Simulation summary

crystal & system & method & minimum Y–N distance between central atom and ligand [Å] & max. central atom-ligand distance d(Y-N) [Å] & smallest angle subtended at yttrium by two bonded nitrogen atoms [°] & maximum N-Y-N angle [°] \\
\hline
gaseous Y(NMe2)3⁺ & doublet, cation of: tris(dimethylamido)yttrium & ωB97X-D3(BJ) & 2.080 & 2.400 & 99 & 116 \\